Task: estimate the r²SCAN+U result for NaFe(AsO4)(OH) in Cc.
Answer: formation energy from the elements -1.65 eV/atom

Q: What does r²SCAN give for LuUCN in P4/mmm?
A: The formation energy from the elements is -1.14 eV/atom.

Q: What does r²SCAN+U give for FeInIrO6 in P3?
A: The formation energy from the elements is -1.27 eV/atom.

Q: What does GGA-PBE give for SmAsS in Pnma?
A: The formation energy from the elements is -1.59 eV/atom.

Q: What does r²SCAN+rVV10 give for Rb4BeP2 in R-3m?
A: The formation energy from the elements is -0.49 eV/atom.

Q: What does r²SCAN+U+rVV10 give for SrMn2O4 in P21/m?
A: The formation energy from the elements is -2.37 eV/atom.

Task: estimate the r²SCAN+rVV10 result for Fe2ON in Cm.
Answer: formation energy from the elements -0.75 eV/atom

Task: estimate the r²SCAN result for TlPt2Se3 in P-3m1.
Answer: formation energy from the elements -0.52 eV/atom

Q: What does r²SCAN give for Cr4ZnSb4Te in P3m1?
A: The formation energy from the elements is -0.20 eV/atom.

Task: estimate the HSEsol result for KZn4P3 in R-3m.
Answer: formation energy from the elements -0.38 eV/atom

Task: estimate the r²SCAN+rVV10 result for TlTaS3 in P63mc.
Answer: formation energy from the elements -0.89 eV/atom

Q: What does GGA-PBE give for Lu2Pd4ZnSn in P4/mmm?
A: The formation energy from the elements is -0.79 eV/atom.

Task: estimate the r²SCAN result for CaS2O6 in P21/c.
Answer: formation energy from the elements -1.92 eV/atom

Task: estimate the r²SCAN+rVV10 result for La2TeO6 in P21/c (no spin).
Answer: formation energy from the elements -2.75 eV/atom

Task: estimate the GGA-PBE result for YNbO4 in I41/amd.
Answer: formation energy from the elements -3.10 eV/atom

Q: What does r²SCAN give for DyRhTe in F-43m?
A: The formation energy from the elements is -1.27 eV/atom.

Q: What does GGA-PBEsol give for YHf2SbO8 in P1?
A: The formation energy from the elements is -2.98 eV/atom.

Q: What does r²SCAN+rVV10 give for MnNBr in Pmmn?
A: The formation energy from the elements is -0.57 eV/atom.

Task: estimate the GGA-PBE result for Fe2(PO4)F3 in P21.
Answer: formation energy from the elements -1.92 eV/atom

Task: estimate the r²SCAN result for UWB4 in Pbam.
Answer: formation energy from the elements -0.54 eV/atom

Q: What does r²SCAN give for Li2GdAu4 in I4/mmm?
A: The formation energy from the elements is -0.68 eV/atom.

Task: estimate the r²SCAN result for KSeO3 in P321.
Answer: formation energy from the elements -1.17 eV/atom

Task: estimate the r²SCAN+rVV10 result for Mg2CoH5 in I4mm.
Answer: formation energy from the elements -0.30 eV/atom
Experimentally, Mg2CoH5 (P4/nmm) has a formation enthalpy of -215 kJ/mol.

Task: estimate the r²SCAN result for BaAgSb in P63/mmc.
Answer: formation energy from the elements -0.93 eV/atom